DFT results

Calculations on a two-dimensional (2D) nanosheet of In2SeS (No. 160) (1-layer slab) with HSE06@PBE (remark: doubtful) yield an ionization energy of 6.8 eV.
With PBEsol+D3, we obtain for the (001) facet of aluminum nitride (AlN) (No. 225) (thickness t = 10.1 Å) an ionization energy of 5.0 eV. As measured, AlN (P63mc) has an ionisation energy of 9.5 eV (air-exposed epitaxial film, unchanged after sputter and anneal, synchrotron ARUPS).
With SCAN, we obtain for the (11-20) facet of Al2PSb (No. 160) (thickness t = 8.2 Å) an ionization energy of 5.4 eV.
With PBE, we obtain for the (100) facet of Ga2PAs (No. 31) (thickness t = 7.9 Å) an ionization energy of 5.3 eV.
Calculations on a two-dimensional (2D) nanosheet of 3R-molybdenum ditelluride (1-layer slab) with HSE06@PBE yield an ionization energy of 5.0 eV. Experiment gives MoTe2 (P63/mmc) an ionisation energy of 4.9 eV ((0001) face, photoemission).
Calculations on the (110) facet of chalcopyrite cadmium germanium arsenide (thickness t = 4.2 Å) with r²SCAN yield an ionization energy of 5.5 eV.
With PBEsol, we obtain for the (0001) surface of hexagonal Na3Bi (P63/mmc) (19.3 Å film) an ionization energy of 2.8 eV.
Calculations on the (010) facet of ZnMgO2 (No. 12) (thickness t = 4.5 Å) with PBE yield an ionization energy of 4.5 eV.